Calculated properties

crystal	system	method	remark	result
Ge-Ge bond-breaking attack of OH⁻(aq) on the Ge(GeH3)(OH)2-GeH3 cluster model of germanium	3 further explicit waters, etchant at 1 mol/L, associative path	PBE0-D3(BJ)/SMD//B3LYP-D4	this method missed its lab check; the change with temperature is unreliable; ωB97M-V's barriers for Ge and SiGe are far above those from measured etch rates	log10 of the Eyring rate per bond in s⁻¹ (80 °C, 1 mol/L of etchant) 0.5
breaking of the Si-O bond in a cluster model of SiO2, Si(OH)F2-OSiH3, on reaction with HCl in the aqueous phase	3 further explicit waters, etchant at 1 mol/L, its parts already together, associative path	ωB97M-V/C-PCM//B3LYP-D4	this method missed its lab check; the change with temperature is unreliable	log10 of the Eyring rate per bond in s⁻¹ (80 °C, 1 mol/L of preassociated etchant) -0.7
breaking of the Ga-P bond in a cluster model of GaP, GaCl2(H2O)-PH2, on reaction with HCl in the aqueous phase	3 further explicit waters, etchant at 1 mol/L, its parts already together, a path on which the metal first binds the new group	r2SCAN-D4/SMD//B3LYP-D4	this method missed its lab check; the change with temperature is unreliable; the metal has fewer neighbors than in many solids, so may react far more easily than its film; the metal may hold too few waters; ωB97M-V's barriers on metals are below measured ones	log10 of the Eyring rate per bond in s⁻¹ (80 °C, 1 mol/L of preassociated etchant) 8.2
the aqueous cleavage of the Si-H bond of SiH2(SiH3)-H (a cluster model of silicon) by HF	3 further explicit waters, etchant at 1 mol/L, direct path with no adduct	PBE0-D3(BJ)/SMD//B3LYP-D4	this method missed its lab check; the change with temperature is unreliable	log10 of the Eyring rate per bond in s⁻¹ (80 °C, 1 mol/L of etchant) -1.1
aqueous cleavage of the Al-O bond of [C2H8AlO8]⁺ (SMILES O=C1[O][Al+:1](<-[OH2])(<-[OH2])(<-[OH2])(<-[OH2:2])[O]C1=O, between its mapped atoms) by water	3 further explicit waters, in pure water, water exchange	PBE0-D3(BJ)/SMD//B3LYP-D4	this method missed its lab check; the change with temperature is unreliable; ωB97M-V's barriers on metals are below measured ones	log10 of the Eyring rate per bond in s⁻¹ (80 °C, in pure water) 8.2; log10 of the Eyring rate per bond in s⁻¹ (160 °C, in pure water) 9.1
Si–O bond-breaking step in the wet etching of SiO2 (modeled by the SiF3-OSi(OH)3 cluster) by aqueous HF with HCl	3 further explicit waters, etchant at 1 mol/L, its parts already together, associative path	ωB97M-V/C-PCM//B3LYP-D4	this method missed its lab check; the change with temperature is unreliable	log10 of the Eyring rate per bond in s⁻¹ (80 °C, 1 mol/L of preassociated etchant) 5.0
the aqueous cleavage of the Si-H bond of Si(OSiH3)3-H (a cluster model of silicon's native oxide) by OH⁻ with N(CH3)4⁺	3 further explicit waters, etchant at 1 mol/L, its parts already together, associative path	LC-ωPBE-D3(BJ)/SMD//B3LYP-D4	this method missed its lab check; the change with temperature is unreliable	log10 of the Eyring rate per bond in s⁻¹ (80 °C, 1 mol/L of preassociated etchant) 3.8
reaction of HF(aq) with the low-k SiOCH model cluster Si(CH3)2(OH)-OH that cleaves the Si–O bond	3 further explicit waters, etchant at 1 mol/L, associative path	ωB97M-V/C-PCM//B3LYP-D4	this method missed its lab check; the change with temperature is unreliable	log10 of the Eyring rate per bond in s⁻¹ (80 °C, 1 mol/L of etchant) -3.0